Simulation summary

## bare W(110) versus amorphous SiO2 with 4.1 OH per nm², initial uptake of HfCl4 after the inhibitor trimethoxy(phenyl)silane (100 Pa; a full layer wherever it stays), precursor at 10 Pa
transition-state theory on r²SCAN+rVV10 (no better than guessing on published processes) results
remark: this method missed its lab check on sticking probabilities; first steps on ideal surfaces, not a film's selectivity; one patch of a glass that a learned potential made; the slab has a lower form; this approach missed its lab check on selectivity; uptake on W(110) may be too high
decadic logarithm of the uptake rate ratio r(W(110))/r(SiO2) at 150 °C: 0.0
decadic logarithm of the uptake rate ratio r(W(110))/r(SiO2) at 250 °C: 0.0
decadic logarithm of the uptake rate ratio r(W(110))/r(SiO2) at 350 °C: 0.0